Task: estimate the transition-state theory on HSE06-D3(BJ)//r2SCAN+rVV10 result for the reaction O-H* + Ta(NMe2)5 → O-Ta(NMe2)4* + HNMe2 (first ligand exchange) on OH-covered bixbyite In<sub>2</sub>O<sub>3</sub>(111), bridging OH site density 3.4 per nm² (1.78 nm² supercell) (remark: r2SCAN+rVV10 missed its lab check on barriers; a barrierless path may exist).
Answer: lg(k/s⁻¹), adsorbed state → TS, at 100 °C 11.1, lg(k/s⁻¹), adsorbed state → TS, at 200 °C 11.4, lg(k/s⁻¹), adsorbed state → TS, at 300 °C 11.5 and lg(k/s⁻¹), adsorbed state → TS, at 400 °C 11.6

Q: What does r2SCAN molecular dynamics give for the recoil ejection of F from the surface of initially bare MgO(100), with O replaced by 2 F at 5.7 per nm² (PKA: outermost F with 3 F–Mg bonds to the surface, direction: outward normal, cell: 1.41 nm², temperature: 0 K) (remark: not checked against measurements; the fragment may still share charge with the slab where its flight was stopped)?
A: The estimated outward kinetic energy E<sub>k</sub> retained by the fluorine atom after ejection by a recoil of 10.26 eV is 0.43 eV.